DFT results

Task: estimate the LAK result for Al on Hf's site in a stack of amorphous HfO2 between TiN(001) electrodes with 5.2 more O per nm² (9.4 Å from the electrode's outer plane at interface 2, in the amorphous HfO2, at a site bonded to 7 O, 8.6×10¹³ per cm²) (remark: one site in one model; includes a wider rearrangement of the stack; not checked against measurements).
Answer: formation energy with E$_{F}$ pinned to the electrode's Fermi level, against fcc Al and hcp Hf 2.74 eV